First-principles data

formula & case & functional & remark & shortest C–F bond length [angstrom] & C-F bond length (max) [angstrom] & bonded C–C distance [angstrom] & z coordinate relative to the highest non-hydrogen atom of the slab without adsorbate [angstrom] \\
\hline
OSiMe3- and OH-terminated amorphous SiO$_2$ (2.1 and 2.1 per nm², respectively) & C atom (in C2HF3O2; bonded to 3 F and C) of reacted CF3COOH (turned into C3H4F3O2 (with CH3 from the slab, on Si)), coverage 0.69 per nm² & r2SCAN+rVV10 & one small patch, and a learned potential made the glass; the surface is metastable, as it has a lower form; other products may be lower & 1.34 & 1.35 & 1.54 & 0.8 \\